Simulation summary

[PET-OMat-S (machine-learned potential)] BaZn3Ga (I4mm, No. 107) (remark: without LO-TO splitting): highest phonon wavenumber at q = 0 (without LO–TO splitting) = 158 1/cm